Calculated properties

With B3LYP-D4/C-PCM, we obtain for the third transition state for Si–N bond cleavage by aqueous OH⁻ in the silicon nitride cluster model Si(NH2)3-NH2 (1 further explicit water, etchant at 1 mol/L, associative path; at this point: Si-N breaks) a Si-N bond distance (bond to the leaving group) of 2.724 angstrom and an unsigned wavenumber of the imaginary mode of 109 1/cm. Calculations on RhCl(PF3)2* dissociation into RhCl(PF3)* and PF3* on Rh(111) with 7.6 preadsorbed CO per nm² (cell cross-section 1.57 nm^2) with optB88-vdW//rev-vdW-DF2 (remark: the same calculation in rev-vdW-DF2 missed its lab check on clean surfaces' barriers; the barrier may be too high, as the path starts above the reactants' lowest state; an earlier saddle may be higher) yield an activation barrier relative to the adsorbed reactant of 0.52 eV, an E_TS − E(gas-phase reactant) of -2.27 eV and a change in apparent activation energy relative to the clean surface, both measured from the gas phase of 1.00 eV. Calculations on Al(CH2CHCH2)(N(CH3)2)* on Al-terminated Ni2Al3(10-11) with RPBE//rev-vdW-DF2 (remark: the same calculation in rev-vdW-DF2 missed its lab check) yield a formation energy relative to Al(s), CH4(g), NH3(g) and H2(g) of 4.25 eV. Calculations on an O atom (bonded to 1 In and 3 Zn; 3.60 Å from the defect) at interstitial H (charge +1; as a hydroxyl; nearest metals In at 2.6 Å, In at 2.7 Å, In at 2.8 Å, Zn at 3.0 Å and In at 3.1 Å) in amorphous In-Zn mixed oxide with a molar In-to-Zn ratio of 1:1 with HSE06 on r2SCAN geometries (remark: such values missed their lab check; a learned potential made the glass) yield a ¹⁷O quadrupole coupling constant (C_Q) of 3.07 MHz. With ωB97M-V//ωB97X-D3(BJ), we obtain for the gas-phase dissociative electron attachment e⁻ + GaCl2(hfac) → GaCl2⁻ + hfac (hfac: hexafluoroacetylacetonato) (remark: not checked against measurements) a reaction threshold energy from thermochemistry at 0 K of 1.25 eV. Calculations on an O atom (bonded to 1 Ga and 3 Zn; 2.90 Å from the defect) at an O vacancy holding one H (charge +1; as H on metal; the missing O was bonded to 1 Ga and 2 Zn; nearest metals Ga at 1.7 Å, Zn at 1.9 Å, Zn at 2.1 Å, Ga at 3.2 Å and Zn at 3.2 Å) in amorphous Ga-Zn oxide (Ga:Zn = 1:5) with DFT (r2SCAN) (remark: not checked against measurements; a learned potential made the glass; without the cell's charged background, about 0.2 eV higher per unit of positive charge; with the core hole its sign may differ) yield a ΔE_B(O 1s, initial state) with respect to the pristine-film O average of 0.43 eV and an initial-state ΔBE(O 1s) vs. the same atom without the defect of 0.09 eV. With PBE0-D3(BJ)//ωB97X-D3(BJ), we obtain for the gas-phase oxidative addition NbCp(CO)3 + SiH2Cl2 → NbH(SiHCl2)Cp(CO)3 (remark: the same calculation in ωB97M-V missed its lab check on transition metals' reaction enthalpies) a reaction enthalpy ΔH_r (298 K) of -136.9 kJ mol⁻¹. With transition-state theory with Eckart tunneling on r2SCAN-D4//ωB97X-D3(BJ), we obtain for the gas-phase ligand exchange Ir(CH2CHCHCH2)Cp + Al(CH3)3 → Ir(CH2CHCHCH2)(CH3) + Al(CH3)2Cp (remark: not checked against measurements; in ωB97M-V at 300 °C it's limited by the products' separation, so only an upper bound) a common logarithm of the high-pressure limiting rate coefficient in cm³ molecule⁻¹ s⁻¹ at 100 °C of -31.0, a common logarithm of the high-pressure limiting rate coefficient in cm³ molecule⁻¹ s⁻¹ at 200 °C of -26.2, a common logarithm of the high-pressure limiting rate coefficient in cm³ molecule⁻¹ s⁻¹ at 300 °C of -23.1 and a common logarithm of the high-pressure limiting rate coefficient in cm³ molecule⁻¹ s⁻¹ at 400 °C of -21.5. Calculations on an In atom (bonded to 6 O; 2.74 Å from the defect) at an O vacancy holding two H (charge +2; as one H on metal and a hydroxyl; the missing O was bonded to 1 Ga and 2 Zn; nearest metals Ga at 1.9 Å, Zn at 2.0 Å, Zn at 2.5 Å, Ga at 3.3 Å and Zn at 3.4 Å) in amorphous indium gallium zinc oxide with an atomic ratio of In:Ga:Zn = 1:1:2 with HSE06 on r2SCAN geometries (remark: such values missed their lab check, which had only other elements; a learned potential made the glass) yield a ¹¹⁵In quadrupolar coupling constant C_Q of 221 MHz. Calculations on C on B's site next to Si on B's site in BN (space group F-43m) (charge 0, Cs symmetry, atom: the defect's C, with 3 N and 1 Si as neighbours) with PBEsol at r2SCAN's lattice yield an Einstein wavenumber ν̃_E in the stiffest direction with the remaining atoms held fixed of 983 1/cm. Calculations on the gas-phase reaction of Sb(N(CH3)2)3 with OH to form Sb(CH3NCH2)(N(CH3)2)2 and H2O with PBE0-D3(BJ)//ωB97X-D3(BJ) yield a reaction enthalpy ΔH_r (298 K) of -115.7 kJ mol⁻¹. With rev-vdW-DF2, we obtain for Bi_3 cluster on monolayer MoSe2 (without surface reaction) (remark: the same calculation in r2SCAN+rVV10 missed its lab check) an energy of the non-flat (heaped or upright) geometry referenced to the flat-lying geometry of 1.21 eV. With harmonic transition-state theory on optB88-vdW//rev-vdW-DF2, we obtain for the reaction W(CH3)6* → W(CH3)5* + CH3* on Si-terminated tetragonal WSi2(112) precovered with 3.2 N(CH3)2 per nm² (1.24 nm² cell) (remark: the same calculation in rev-vdW-DF2 missed its lab check on clean surfaces' barriers; may be too fast, as any rise to the separated fragments isn't counted) a log10(k_1/s⁻¹), forward step, T = 200 °C of 8.4, a log10(k_1/s⁻¹), forward step, T = 300 °C of 9.2, a log10(k_1/s⁻¹), forward step, T = 400 °C of 9.7 and a log10 of the unblocked reaction probability per gas-surface encounter at 300 °C (no blocking by the layer) of -0.9. Calculations on the reaction H2* + Cl* → HCl* + H* on Si-terminated PtSi(011) (axes b < a < c) precovered with 6.3 Cl per nm² (cell cross-section 1.58 nm^2) with optB88-vdW//rev-vdW-DF2 (remark: the same calculation in rev-vdW-DF2 missed its lab check on clean surfaces' barriers; the surface itself rearranges) yield an E_TS − E(separately adsorbed products) of 0.76 eV. Calculations on a substitutional Ni atom in diamond-cubic germanium (space group No. 227) (1 × 10²⁰ neutral defects per cubic centimeter) with r2SCAN + T-matrix and Boltzmann transport (remark: this method missed its lab check; rough, as its electronic state depends on the k-points) yield a LTC at 300 K with the defect modelled solely by its mass difference ΔM of 59.6 W/m-K and a κ_lat at 300 K with the defect modeled as a pure force-constant perturbation of 20.3 W/m-K. Calculations on a Ga atom (bonded to 4 O; 3.54 Å from the defect) at an O vacancy holding one H (charge -1; as H on metal; the missing O was bonded to 2 Ga and 1 Zn; nearest metals Zn at 1.7 Å, Ga at 1.7 Å, Ga at 2.1 Å, Zn at 3.4 Å and Ga at 3.5 Å) in amorphous Ga-Zn mixed oxide with a molar Ga-to-Zn ratio of 1:1 with LAK on r2SCAN geometries (remark: such values missed their lab check; a learned potential made the glass; metals trap two of the electrons) yield a ⁷¹Ga quadrupolar coupling constant C_Q of -21.8 MHz.